Simulation summary

[r²SCAN+SOC] monoclinic NbMo5 in C2/m, Ta substituting for Nb, 1 in 6: average DOS within approximately ±0.4 eV of the Fermi level = 0.537 states/eV per atom